- Zr4GaSb in P4/mcc, neutral hydrogen at an interstitial site (H_i), supercell size: 24 atoms, reference: pure elements: r2SCAN+SOC (remark: doubtful: it includes the strain energy of another functional's geometry) energy of formation -0.79 eV